Simulation summary

- InGaZnO4 in a low-density amorphous state at 5.24 g/cm³, In atom (bonded to 5 O; 3.77 Å from the defect) at an O vacancy holding two H (charge 0; as two H on metals; the missing O was bonded to 1 In, 1 Ga and 1 Zn; nearest metals Ga at 1.7 Å, Zn at 2.0 Å, In at 2.6 Å, Zn at 3.0 Å and In at 3.6 Å): r²SCAN (remark: not checked against measurements; a learned potential made the glass; includes a lasting rearrangement of the glass; with the core hole its sign may differ) initial-state contribution to the In 1s binding energy shift from the average over In atoms in the defect-free film 0.80 eV, initial-state chemical shift of the In 1s XPS binding energy from the same atom's defect-free value 0.77 eV
- In-Ga-O in the amorphous phase (In:Ga at. ratio 1:1), In atom (bonded to 5 O; 2.60 Å from the defect) at interstitial H (charge +1; as a hydroxyl; nearest metals Ga at 2.5 Å, In at 2.6 Å, Ga at 2.6 Å, Ga at 2.7 Å and In at 2.8 Å): r²SCAN (remark: not checked against measurements; a learned potential made the glass; includes a lasting rearrangement of the glass; without the cell's charged background, about 0.2 eV higher per unit of positive charge; with the core hole its sign may differ) initial-state contribution to the In 1s binding energy shift from the average over In atoms in the defect-free film 0.68 eV, initial-state chemical shift of the In 1s XPS binding energy from the same atom's defect-free value 0.31 eV
- amorphous indium gallium zinc oxide with an atomic ratio of In:Ga:Zn = 3:1:1, In atom (with a share of the trapped electrons; neighbours O at 2.23, 2.29, 2.30 and 2.39 Å; nearest metal In at 3.07 Å; 1.78 Å from the defect) at an O vacancy with one H 2.2 Å away (charge -1; as H on metal; the missing O was bonded to 4 In; the metals nearest to the vacant site are In at 1.8 Å, In at 2.0 Å, In at 2.4 Å, In at 2.6 Å and In at 3.7 Å): r²SCAN (remark: not checked against measurements; a learned potential made the glass; it may ionize in a larger cell; metals trap two of the electrons, and in HSE06 such forms are almost never as stable as charge +1; without the cell's charged background, about 0.2 eV higher per unit of positive charge; with the core hole its sign may differ) initial-state contribution to the In 1s binding energy shift from the average over In atoms in the defect-free film 0.50 eV, initial-state chemical shift of the In 1s XPS binding energy from the same atom's defect-free value 0.05 eV
- In-Ga-O in the amorphous phase (In:Ga at. ratio 1:2), In atom (bonded to 5 O; to 6 O without the defect; 3.23 Å from the defect) at an O vacancy holding two H (charge 0; as two H on metals; the missing O was bonded to 2 Ga; nearest metals Ga at 1.7 Å, Ga at 1.9 Å, Ga at 2.6 Å, In at 3.4 Å and In at 3.5 Å): r²SCAN (remark: not checked against measurements; a learned potential made the glass; includes a lasting rearrangement of the glass; with the core hole its sign may differ) initial-state contribution to the In 1s binding energy shift from the average over In atoms in the defect-free film -0.06 eV, initial-state chemical shift of the In 1s XPS binding energy from the same atom's defect-free value 0.17 eV
- amorphous indium gallium zinc oxide with an atomic ratio of In:Ga:Zn = 1:4:1, In atom (bonded to 6 O; 3.41 Å from the defect) at an O vacancy holding two H (charge +2; as one H on metal and a hydroxyl; the missing O was bonded to 2 Ga and 1 Zn; nearest metals Ga at 1.9 Å, Ga at 2.2 Å, Zn at 2.6 Å, Ga at 3.0 Å and Ga at 3.6 Å): r²SCAN (remark: not checked against measurements; a learned potential made the glass; without the cell's charged background, about 0.2 eV higher per unit of positive charge; with the core hole its sign may differ) initial-state contribution to the In 1s binding energy shift from the average over In atoms in the defect-free film -0.13 eV, initial-state chemical shift of the In 1s XPS binding energy from the same atom's defect-free value 0.05 eV
- amorphous indium gallium zinc oxide with an atomic ratio of In:Ga:Zn = 2:1:3, In atom (bonded to 4 O; to 5 O without the defect; 2.46 Å from the defect) at an O vacancy (charge +2; the missing O was bonded to 2 In and 1 Zn; nearest metals In at 2.3 Å, In at 2.5 Å, Zn at 2.8 Å, Ga at 2.9 Å and Ga at 3.0 Å): r²SCAN (remark: not checked against measurements; a learned potential made the glass; without the cell's charged background, about 0.2 eV higher per unit of positive charge; with the core hole its sign may differ) initial-state contribution to the In 1s binding energy shift from the average over In atoms in the defect-free film 0.77 eV, initial-state chemical shift of the In 1s XPS binding energy from the same atom's defect-free value 0.42 eV
- In-Zn-O in the amorphous phase (In:Zn at. ratio 2:1), In atom (neighbours O at 2.02, 2.27, 2.27 and 2.30 Å; H at 1.77 Å; nearest metal In at 3.01 Å; 1.77 Å from the defect) at an O vacancy holding one H (charge -1; as H on metal; the missing O was bonded to 3 In and 1 Zn; nearest metals In at 1.8 Å, In at 2.3 Å, Zn at 2.7 Å, In at 3.7 Å and In at 3.8 Å): r²SCAN (remark: not checked against measurements; a learned potential made the glass; it may ionize in a larger cell; metals trap two of the electrons, and in HSE06 such forms are almost never as stable as charge +1; without the cell's charged background, about 0.2 eV higher per unit of positive charge; with the core hole its sign may differ) initial-state contribution to the In 1s binding energy shift from the average over In atoms in the defect-free film 0.51 eV, initial-state chemical shift of the In 1s XPS binding energy from the same atom's defect-free value 0.42 eV
- amorphous In-Ga-Zn oxide (In:Ga:Zn = 2:1:1), In atom (with a share of the trapped electrons; neighbours O at 2.10, 2.10, 2.21, 2.32 and 2.33 Å; nearest metal In at 2.89 Å; 2.29 Å from the defect) at an O vacancy (charge 0; the missing O was bonded to 3 In and 1 Zn; nearest metals In at 1.8 Å, Zn at 2.1 Å, In at 2.3 Å, In at 2.3 Å and Ga at 3.3 Å): r²SCAN (remark: not checked against measurements; a learned potential made the glass; with the core hole its sign may differ) initial-state contribution to the In 1s binding energy shift from the average over In atoms in the defect-free film 0.20 eV, initial-state chemical shift of the In 1s XPS binding energy from the same atom's defect-free value 0.57 eV